a search for surface states (r²SCAN) gives SnPbRbTe2Cl [Pmn21, no. 31] a calculated gap at the face of 1.01 eV.